First-principles data

We ran HISS on an O dangling bond (backed by one Al and one H) with F in place of the O near the interface of amorphous Al2O3 on monolayer WSe2 (1.9 Å into the amorphous Al2O3 from interface 2) (remark: one site in one model; includes a wider rearrangement of the stack; not checked against measurements) and found that its passivation reaction energy (negative if exothermic) exchanging atoms with F2 molecules and O2 molecules (Fermi level at mid-gap of monolayer WSe2) is -1.80 eV.
When an O dangling bond (backed by two Hf) with F in place of the O near the interface of amorphous HfO2 on monolayer MoS2 (1.2 Å deep in a-HfO2, measured from interface 2) is calculated with r2SCAN+rVV10 (remark: one site in one model; not checked against measurements), the passivation reaction energy (negative if exothermic) exchanging atoms with F2 molecules and O2 molecules (Fermi level at mid-gap of monolayer MoS2) is -2.41 eV.